DFT results

Q: What does rev-vdW-DF2 give for NbPt2 in Immm, #71 (remark: without LO-TO splitting)?
A: The highest phonon wavenumber at q = 0 (without LO–TO splitting) is 197 1/cm.

Task: estimate the PET-OMat-S (machine-learned potential) result for TbRu2B2 in I4/mmm, #139 (ε_[110] = -1.5%, uniaxial) (remark: without LO-TO splitting).
Answer: highest phonon wavenumber at q = 0 (without LO–TO splitting) 577 1/cm

Q: What does DFT-PBEsol give for Y2CuAgSn in Amm2, #38 (remark: without LO-TO splitting)?
A: The highest phonon wavenumber at q = 0 (without LO–TO splitting) is 192 1/cm.

Q: What does DFT-PBEsol give for MgBeGe2Sb4 in I-4, #82 (remark: without LO-TO splitting)?
A: The highest phonon wavenumber at q = 0 (without LO–TO splitting) is 449 1/cm.

Task: estimate the PET-MAD-S 1.6 (machine-learned potential) result for SrYF5 in P-1, #2 (remark: without LO-TO splitting).
Answer: highest phonon wavenumber at q = 0 (without LO–TO splitting) 478 1/cm

Task: estimate the DFT-PBEsol result for CaAgRhH6 in F-43m, #216 (ε_[001] = -0.75%, uniaxial) (remark: without LO-TO splitting).
Answer: highest phonon wavenumber at q = 0 (without LO–TO splitting) 1905 1/cm

Q: What does DFT-HSE06 give for EuSb2O4I in P4/mmm, #123 (remark: without LO-TO splitting)?
A: The highest phonon wavenumber at q = 0 (without LO–TO splitting) is 547 1/cm.

Task: estimate the DFT-PBEsol result for ordered Sn0.4Ge0.6 in C2/m, #12 (remark: without LO-TO splitting).
Answer: highest phonon wavenumber at q = 0 (without LO–TO splitting) 261 1/cm

Task: estimate the MACE-MPA-0 (machine-learned potential) result for Sc3HfZn4 in P4/mmm, #123 (remark: without LO-TO splitting).
Answer: highest phonon wavenumber at q = 0 (without LO–TO splitting) 188 1/cm

Task: estimate the DFT-r2SCAN result for ordered In1.5Ga0.5S3 in R3, #146 (remark: without LO-TO splitting).
Answer: highest phonon wavenumber at q = 0 (without LO–TO splitting) 348 1/cm

Q: What does PET-OMAD-S (machine-learned potential) give for Ge3C in P-3m1, #164 (remark: without LO-TO splitting)?
A: The highest phonon wavenumber at q = 0 (without LO–TO splitting) is 626 1/cm.

Q: What does DFT-PBEsol give for TiTaWMo in Pm (remark: without LO-TO splitting)?
A: The highest phonon wavenumber at q = 0 (without LO–TO splitting) is 257 1/cm.

Task: estimate the HSE06+D3(BJ) result for In3N2 in R-3m, #166 (remark: without LO-TO splitting).
Answer: highest phonon wavenumber at q = 0 (without LO–TO splitting) 501 1/cm

Task: estimate the DFT-r2SCAN result for BaSrInAsO6 in F-43m (remark: without LO-TO splitting).
Answer: highest phonon wavenumber at q = 0 (without LO–TO splitting) 764 1/cm

Task: estimate the DFT-r2SCAN result for Rb2CaZnF6 in Fm-3m, #225 (remark: without LO-TO splitting).
Answer: highest phonon wavenumber at q = 0 (without LO–TO splitting) 497 1/cm

Task: estimate the SevenNet-0 (machine-learned potential) result for LiCa4B3N6 in Im-3m, #229 (remark: without LO-TO splitting).
Answer: highest phonon wavenumber at q = 0 (without LO–TO splitting) 1764 1/cm

Task: estimate the DFT-PBEsol result for B-tantalum pentoxide (ε_biax = -1.5% in the (001) plane) (remark: without LO-TO splitting).
Answer: highest phonon wavenumber at q = 0 (without LO–TO splitting) 951 1/cm

Task: estimate the SevenNet-0 (machine-learned potential) result for RuNiGe in P4/nmm, #129 (remark: without LO-TO splitting).
Answer: highest phonon wavenumber at q = 0 (without LO–TO splitting) 287 1/cm

Q: What does DFT-PBEsol give for aluminum monoxycarbide in P-4m2, #115 (remark: without LO-TO splitting)?
A: The highest phonon wavenumber at q = 0 (without LO–TO splitting) is 797 1/cm.

Task: estimate the DFT-PBEsol result for barium aluminum tantalate in Fm-3m, #225 (remark: without LO-TO splitting).
Answer: highest phonon wavenumber at q = 0 (without LO–TO splitting) 780 1/cm

Q: What does r²SCAN+D3(BJ)-ATM give for 2H-YCuO2 in P63/mmc, #194 (ε_[0001] = +1.6%, uniaxial) (remark: without LO-TO splitting)?
A: The highest phonon wavenumber at q = 0 (without LO–TO splitting) is 718 1/cm.

Q: What does BEEF-vdW give for TiCr2Mn in F-43m (remark: without LO-TO splitting)?
A: The highest phonon wavenumber at q = 0 (without LO–TO splitting) is 320 1/cm.

Q: What does PET-OMat-S (machine-learned potential) give for Zr2TiMo3N6 in P312, #149 (remark: without LO-TO splitting)?
A: The highest phonon wavenumber at q = 0 (without LO–TO splitting) is 589 1/cm.

Q: What does DFT-PBEsol give for CaNi2Si in Pmmn, #59 (in the BaNi2Si lattice) (remark: without LO-TO splitting)?
A: The highest phonon wavenumber at q = 0 (without LO–TO splitting) is 376 1/cm.